DFT results

Calculations on the reaction GeCl2(g) → GeCl2* (addition to dangling bonds; the Ge atom bridges the two sites) at two bonded surface atoms (bare Ge and bare Ge) on otherwise H-saturated Ge(110) (1.36 nm² supercell) with HSE06-D3(BJ)//r2SCAN+rVV10 (remark: not checked against measurements; one of the step's bonds has already formed) yield an adsorption energy before reaction (negative if bound) of -1.02 eV.

With RPBE//r2SCAN+rVV10, we obtain for the reaction O-H* + SiMe2(OMe)2 → O-SiMe2(OMe)* + MeOH (first ligand exchange) on α-cristobalite SiO2(101) with 4.9 single silanols per nm² (1.63 nm² cell) (remark: not checked against measurements) a reactant adsorption energy (negative if bound) of -0.11 eV, a reaction energy after byproduct desorption, relative to the separated reactants of -0.05 eV, an E_rxn at the preferred site among those considered (non-interacting reactants to non-interacting products) of -0.17 eV, a pre-desorption reaction energy E_rxn (vs. separated reactants) of -0.29 eV and a desorption energy of the gaseous byproduct of 0.24 eV.

Calculations on the etch step (*Si)2SiCl2 + Cl2(g) → (*Si)SiCl3 + *SiCl (Cl2 breaking the Si-Si back bond; once the site has reacted with 1 Cl2) on Si0.5Ge0.5(100)-(2×1), with one Cl on each dimer atom (at the Si that starts bonded to Cl at 2.04, Cl at 2.06, Si at 2.33 and Si at 2.33 Å, whose 2.33 Å bond breaks, 1.22 nm² cell) with HSE06-D3(BJ)//r2SCAN+rVV10 with a ωB97M-V cluster correction (remark: not checked against measurements; includes the strain of a crowded layer; one random arrangement of the alloy) yield a reactant adsorption energy (negative if bound) of -0.19 eV and an E(product) − E(separated reactants) of -2.78 eV.

With HSE06-D3(BJ)//r2SCAN+rVV10, we obtain for the ligand transfer F* + TiCl4 → Cl* + TiFCl3, which hands Cl to a top Ca atom (originally bonded to 7 F) on CaF2(111) (1.52 nm² cell) (remark: not checked against measurements) an adsorption energy before reaction (negative if bound) of -1.30 eV, a reaction energy ΔE = E(separated products) − E(separated reactants) of -0.47 eV, an energy of the adsorbed product state with respect to the separated reactants of -1.70 eV and a desorption energy of the product molecule of 1.23 eV.

Calculations on the etch step *Ga + *AsH2 + HBr(g) → *Ga-Br + AsH3(g) (HBr turning AsH2 into AsH3; once the site has reacted with 2 HBr) on unpassivated GaAs(110) surface (cell area 1.35 nm²) with RPBE//r2SCAN+rVV10 (remark: not checked against measurements) yield a reactant adsorption energy (negative if bound) of -0.07 eV, a reaction energy ΔEr (free reactants → free products) of -0.27 eV, a rxn energy (sep. reactants → sep. products, best site found) of -0.61 eV and an energy change on forming the adsorbed products from the separated reactants of -0.55 eV.

With rev-vdW-DF2//r2SCAN+rVV10, we obtain for the reaction Si2H6(g) → SiH3* + SiH3* (dissociative adsorption) at the two atoms of one dimer (bare As and bare As) on clean InAs(001)-β2(2×4) (the dimer is a top one, 2.96 nm² cell) (remark: not checked against measurements) an adsorption energy before reaction (negative if bound) of -0.34 eV and an energy of the product relative to the separated reactants of 0.19 eV.

Calculations on the ligand transfer F* + Hhfac → hfac* + HF, which hands hfac to a top Al atom (originally bonded to 5 F) on α-AlF3(11-20) slab (1.39 nm² supercell) with RPBE//r2SCAN+rVV10 (remark: not checked against measurements) yield an adsorption energy before reaction (negative if bound) of -0.28 eV, a reaction energy ΔE = E(separated products) − E(separated reactants) of -0.05 eV and an energy of the adsorbed product state with respect to the separated reactants of 0.60 eV.

With r2SCAN+rVV10, we obtain for the ligand transfer F* + Hacac → acac* + HF, which hands acac to a top Zn atom (originally bonded to 5 F) on (110) facet of ZnF2 (1.65 nm² supercell) (remark: not checked against measurements) an adsorption energy before reaction (negative if bound) of -1.86 eV, an energy of the adsorbed product state with respect to the separated reactants of -0.90 eV and an E_rxn for the most stable form of the surface found, isolated reactants to isolated products of -0.44 eV.

With ωB97M-V//r2SCAN+rVV10, we obtain for the reaction O-H* + ZnEt2 → O-ZnEt* + C2H6 (first ligand exchange) on hydroxylated wurtzite-structure ZnO(10-10) slab with 3.0 on-top OH, 3.0 bridging OH and 3.0 H2O per nm² (1.34 nm² supercell) (remark: not checked against measurements) an adsorption energy before reaction (negative if bound) of -0.79 eV, a net reaction energy including product desorption, from separated reactants to separated products of -1.57 eV, an energy change from the separated reactants to the separated products, at the energetically preferred site found of -1.77 eV, a pre-desorption reaction energy, from separated reactants to adsorbed products of -1.87 eV and a desorption energy E_des (gaseous product) of 0.30 eV.

Calculations on the reaction GaMe3 → GaMe2* + Me* (dissociative adsorption) on uncovered TiN(100) surface (1.16 nm² supercell) with rev-vdW-DF2//r2SCAN+rVV10 (remark: not checked against measurements; its electronic state is in doubt) yield an adsorption energy before reaction (negative if bound) of -1.21 eV and an energy of the product relative to the separated reactants of -0.51 eV.

With rev-vdW-DF2//r2SCAN+rVV10, we obtain for the reaction O-H* + SiH3(NiPr2) → O-SiH3* + HNiPr2 (first ligand exchange) on hydroxylated monoclinic HfO2(-111) with 2.3 terminal OH, 2.3 bridging OH and 2.3 H2O per nm² (1.31 nm² supercell) (remark: not checked against measurements) an adsorption energy before reaction (negative if bound) of -0.58 eV, a net reaction energy including product desorption, from separated reactants to separated products of -0.06 eV and an energy change from the separated reactants to the separated products, at the energetically preferred site found of -0.86 eV.

With rev-vdW-DF2//r2SCAN+rVV10, we obtain for the etch step HF(g) → F (on 1 W) + H (on 1 N) (HF splitting its H-F bond, starting over W and N) on bare tetragonal W2N(001), of the β-Mo2N type (1.46 nm² cell) (remark: not checked against measurements; its electronic state is in doubt; the surface is metastable, as it has a lower form) an adsorption energy before reaction (negative if bound) of -0.46 eV and an E(product) − E(separated reactants) of -1.55 eV.

Calculations on the etch step (*Si)2(*SiCl)SiCl + ClF3(g) → (*Si)2SiClF + *SiCl(ClF2) (ClF3 breaking the Si-Si dimer bond) on Cl-Si(100) surface (2×1, 1 Cl on each dimer atom) (cell area 1.18 nm²) with rev-vdW-DF2//r2SCAN+rVV10 (remark: not checked against measurements) yield a reactant adsorption energy (negative if bound) of -0.31 eV, an E(product) − E(separated reactants) of -1.43 eV and a reaction energy from separated reactants to product at the most favorable site found of -3.58 eV.

With RPBE//r2SCAN+rVV10, we obtain for the etch step PF3(g) → F (on 3 Y) + PF2 (on 1 O and 1 Y) (PF3 breaking its P-F bond) on clean bixbyite Y2O3(111) surface (cell area 1.94 nm²) (remark: not checked against measurements; the adsorbed state is a chemically bound adduct; the path starts from an adduct) a reactant adsorption energy (negative if bound) of -0.39 eV.

With RPBE//r2SCAN+rVV10, we obtain for the ligand transfer F* + In(CH3)3 → CH3* + InF(CH3)2, which hands CH3 to a top Si atom (originally bonded to 3 N and 1 F) on β-Si3N4(0001) with 6.0 F and 6.0 NH per nm² (1.50 nm² cell) (remark: not checked against measurements) an adsorption energy before reaction (negative if bound) of 0.20 eV, a reaction energy ΔE = E(separated products) − E(separated reactants) of 0.44 eV, an energy of the adsorbed product state with respect to the separated reactants of 0.56 eV and a desorption energy of the product molecule of -0.12 eV.

With rev-vdW-DF2//r2SCAN+rVV10, we obtain for the reaction CBr4(g) → CBr3* + Br* (dissociative adsorption; CBr3 goes to the P atom and Br to the In atom) at two top atoms that face each other across a trough (bare In and bare P) on InP(110) clean surface (1.47 nm² supercell) (remark: not checked against measurements) an adsorption energy before reaction (negative if bound) of -0.66 eV and a reaction energy at the most stable site found, from separated reactants to product of -1.85 eV.

With r2SCAN+rVV10, we obtain for the reaction B(CH3)3(g) → B(CH3)2* + CH3* (dissociative adsorption) at two bonded surface atoms (bare C and bare C) on diamond (110) face with all other surface sites capped by H atoms (1.07 nm² supercell) (remark: not checked against measurements) an adsorption energy before reaction (negative if bound) of -0.44 eV and an energy of the product relative to the separated reactants of -0.69 eV.

With r2SCAN+rVV10, we obtain for the reaction Si2H6(g) → SiH3* + SiH3* (dissociative adsorption; SiH3 goes to the N atom and SiH3 to the Al atom) at two bonded surface atoms (bare Al and bare N) on bare (11-20) face of AlN (cell area 1.07 nm²) (remark: not checked against measurements) a reactant adsorption energy (negative if bound) of -1.76 eV and an energy of reaction from isolated reactants to product of -2.26 eV.

Calculations on the reaction H2 → H* + H* (dissociative adsorption) on bare β-Ga2O3(010) (1.37 nm² cell) with rev-vdW-DF2//r2SCAN+rVV10 (remark: not checked against measurements) yield an adsorption energy before reaction (negative if bound) of -0.18 eV and a reaction energy at the most stable site found, from separated reactants to product of -1.41 eV.

Calculations on the etch step NF3(g) → F (on 1 Zn) + NF2 (on 1 S) (NF3 breaking its N-F bond) on zinc-blende-structure ZnS(110), clean (1.22 nm² supercell) with ωB97M-V//r2SCAN+rVV10 (remark: not checked against measurements) yield an adsorption energy before reaction (negative if bound) of -0.28 eV and an E(product) − E(separated reactants) of -0.23 eV.

With r2SCAN+rVV10, we obtain for the etch step Cl2(g) → Cl (on 1 Al) + Cl (on 1 O), with the surface's O-Al formed (Cl2 breaking its Cl-Cl bond) on pristine α-Al2O3(0001) (1.37 nm² supercell) (remark: not checked against measurements) an adsorption energy before reaction (negative if bound) of -0.67 eV and an E(product) − E(separated reactants) of -0.96 eV.

Calculations on the ligand transfer O* + CH3COCl → O-CO(CH3)* + Cl*, which hands Cl to a top Mo atom (originally bonded to 6 O) on pristine α-MoO3(010) (1.29 nm² supercell) with ωB97M-V//r2SCAN+rVV10 (remark: not checked against measurements; the slab may be too thin) yield an adsorption energy before reaction (negative if bound) of -0.41 eV and an E(product) − E(separated reactants) of 0.52 eV.

Calculations on the ligand transfer F* + Si(CH3)3(OCH3) → OCH3* + SiF(CH3)3, which hands OCH3 to a top Li atom (originally bonded to 5 F) on (100) facet of LiF (1.18 nm² supercell) with ωB97M-V//r2SCAN+rVV10 (remark: not checked against measurements) yield an adsorption energy before reaction (negative if bound) of -0.56 eV and an E_rxn for the most stable form of the surface found, isolated reactants to isolated products of 0.49 eV.

With rev-vdW-DF2//r2SCAN+rVV10, we obtain for the reaction Ga(CH3)3(g) → Ga(CH3)2* + CH3* (dissociative adsorption; Ga(CH3)2 goes to the N atom and CH3 to the Ga atom) at two bonded surface atoms (bare Ga and bare N) on clean GaN(10-10) with one Mg atom substituted at the nearest same-type surface site not bonded to the reaction site (1.32 nm² supercell) (remark: not checked against measurements) an adsorption energy before reaction (negative if bound) of -1.53 eV and an energy of the product relative to the separated reactants of -2.15 eV.

Calculations on the ligand transfer F* + Al(C2H5)3 → C2H5* + AlF(C2H5)2, which hands C2H5 to a top Al atom (originally bonded to 4 F and 2 O) on non-crystalline AlOF (1.39 nm² supercell) with r2SCAN+rVV10 (remark: not checked against measurements; one site of one small amorphous model; the starting site has a lower form) yield an adsorption energy before reaction (negative if bound) of -1.46 eV, a reaction energy ΔE = E(separated products) − E(separated reactants) of 0.19 eV, an energy of the adsorbed product state with respect to the separated reactants of -1.44 eV and a desorption energy of the product molecule of 1.63 eV.

Calculations on the ligand transfer F* + WCl6 → Cl* + WFCl5, which hands Cl to a top Hf atom (originally bonded to 6 F) on HfF4(100) (1.52 nm² cell) with RPBE//r2SCAN+rVV10 (remark: not checked against measurements) yield an adsorption energy before reaction (negative if bound) of 0.57 eV, a reaction energy ΔE = E(separated products) − E(separated reactants) of 0.10 eV, an energy of the adsorbed product state with respect to the separated reactants of 0.63 eV and a desorption energy of the product molecule of -0.53 eV.

With RPBE//r2SCAN+rVV10, we obtain for the etch step CH3F(g) → CH3 (on 3 Ta) + F (on 3 Ta) (CH3F breaking its C-F bond) on Ta (110) surface, no adsorbates (1.23 nm² supercell) (remark: not checked against measurements) an adsorption energy before reaction (negative if bound) of 0.08 eV and an E(product) − E(separated reactants) of -2.54 eV.

With r2SCAN+rVV10, we obtain for the ligand transfer F* + HCl → Cl* + HF, which hands Cl to a top Y atom (originally bonded to 8 F) on (010) facet of YF3 (1.66 nm² supercell) (remark: not checked against measurements) an adsorption energy before reaction (negative if bound) of -0.52 eV, a reaction energy ΔE = E(separated products) − E(separated reactants) of 0.12 eV, an energy of the adsorbed product state with respect to the separated reactants of -0.37 eV and a desorption energy of the product molecule of 0.49 eV.

With ωB97M-V//r2SCAN+rVV10, we obtain for the reaction TiCl4 → TiCl3* + Cl* (dissociative adsorption) on bare rutile TiO2(110) (1.15 nm² cell) (remark: not checked against measurements; sensitive to the slab's thickness) an adsorption energy before reaction (negative if bound) of -0.83 eV, an energy of the product relative to the separated reactants of -1.99 eV and a reaction energy at the most stable site found, from separated reactants to product of -2.78 eV.

With ωB97M-V//r2SCAN+rVV10, we obtain for the reaction O-InMe(dmp)* + H2O → O-In(OH)(dmp)* + CH4 (co-reactant's ligand exchange; following O-H* + InMe2(dmp) → O-InMe(dmp)* + CH4; the grafted In is bonded to one O and one OH of the surface; dmp = 3-dimethylaminopropyl) on hydroxylated bixbyite In2O3(111), with 3.4 bridging OH per nm² (1.78 nm² cell) (remark: not checked against measurements) an adsorption energy before reaction (negative if bound) of -1.08 eV, a net reaction energy including product desorption, from separated reactants to separated products of -0.64 eV, an energy change from the separated reactants to the separated products, at the energetically preferred site found of -0.87 eV, a pre-desorption reaction energy, from separated reactants to adsorbed products of -0.90 eV and a desorption energy E_des (gaseous product) of 0.25 eV.

With r2SCAN+rVV10, we obtain for the reaction H2O(g) + Cl* → OH* + HCl(g) (exchange with a surface group; the molecule's H atom bonds to the surface group's Cl atom, and the rest of the molecule stays on the surface) at a surface Ga atom on otherwise H-covered GaN(0001) (H on three top atoms in four, a neighbouring Ga bears H, 1.05 nm² cell) (remark: not checked against measurements) an adsorption energy before reaction (negative if bound) of -1.64 eV and a net reaction energy including product desorption, from separated reactants to separated products of 0.83 eV.

With HSE06-D3(BJ)//r2SCAN+rVV10, we obtain for the reaction Sb(CH3)3(g) → Sb(CH3)2* + CH3* (dissociative adsorption; Sb(CH3)2 goes to the Sb atom and CH3 to the Ga atom) at two bonded surface atoms (bare Ga and bare Sb) on GaSb(110) clean surface (1.58 nm² supercell) (remark: not checked against measurements) an adsorption energy before reaction (negative if bound) of -1.37 eV and an energy of the product relative to the separated reactants of -1.72 eV.